- polar orthorhombic (Pca2_1) Hf0.5Zr0.5O2, Mg on 3.12% of cation sites, compensating O vacancies on 1.56% of O sites, uncompensated O vacancies on 1.56% of O sites, fully relaxed, single Zr16Hf15MgO62 SQS: HSE06 (remark: not checked against measurements) bulk modulus (Voigt–Reuss–Hill average) 194 GPa, shear modulus G (VRH) 101 GPa
- magnesium and molybdenum co-doped HfO2, monoclinic P21/c polymorph, 3.12% and 3.12% of cation sites respectively, fully relaxed, single Hf30MgMoO64 SQS: r2SCAN+rVV10 (remark: not checked against measurements) bulk modulus (Voigt–Reuss–Hill average) 183 GPa, shear modulus G (VRH) 100 GPa
- monoclinic (P21/c) ZrO2 with Mg on 6.25% of the cation sites and Nb on 12.5% of the cation sites, stress-free, one quasi-random Zr26Nb4Mg2O64 cell: r2SCAN+rVV10 (remark: not checked against measurements) bulk modulus (Voigt–Reuss–Hill average) 165 GPa, shear modulus G (VRH) 90 GPa
- Y/F co-substituted polar orthorhombic Hf0.5Zr0.5O2, Y at 3.12% of the cation sublattice and F at 1.56% of the anion sublattice, fully relaxed, single Zr16Hf15YO63F SQS: HSE06 (remark: not checked against measurements) bulk modulus (Voigt–Reuss–Hill average) 212 GPa, shear modulus G (VRH) 111 GPa
- polar orthorhombic (Pca21) ZrO2 with Ba on 6.25% of the cation sites and Ta on 12.5% of the cation sites, fully relaxed, single Zr26Ta4Ba2O64 SQS: r2SCAN (remark: not checked against measurements) bulk modulus (Voigt–Reuss–Hill average) 151 GPa, shear modulus G (VRH) 88 GPa
- ferroelectric orthorhombic Hf0.5Zr0.5O2 (space group Pca21) with 6.25% of the anion sites occupied by Se, fully relaxed, single Hf16Zr16O60Se4 SQS: PBEsol (remark: not checked against measurements) bulk modulus (Voigt–Reuss–Hill average) 188 GPa, shear modulus G (VRH) 74 GPa
- polar orthorhombic (Pca21) Hf0.5Zr0.5O2 with C on 3.12% of the anion sites and compensating vacancies on 3.12% of the O sites, stress-free, one quasi-random Hf16Zr16C2O60 cell: r2SCAN (remark: not checked against measurements) bulk modulus (Voigt–Reuss–Hill average) 214 GPa, shear modulus G (VRH) 100 GPa